DFT results

BaAg2S2 in P-3m1, (11-20) slab, 8.8 Å film
functional: PBEsol
ionization potential: 4.12 eV

Bi2InSbTe6, neutral Te vacancy (next to 2 Bi and 1 In) in a sheet, 20-atom cell
functional: PBE
remark: doubtful
ionization potential: 4.86 eV

gamma-indium monoselenide, sheet, 3 layers
functional: PBE0@PBE
ionization potential: 6.11 eV

HfSSe in C2/m, sheet, 2 layers
functional: optB88-vdW
ionization potential: 6.12 eV

Ga2TeSe in P63mc, sheet, 3 layers
functional: LDA
remark: doubtful
ionization potential: 5.56 eV

LaTaO4 in Cmc21, (010) surface, 15.0 Å film
functional: vdW-DF-C09
ionization potential: 6.09 eV

bismuth antimonide (BiSb) in R3m, (11-20) slab, 4.5 Å film
functional: PBE
ionization potential: 4.37 eV

Mg2Pb in Fm-3m, (110) surface, 14.7 Å film
functional: r2SCAN
ionization potential: 3.72 eV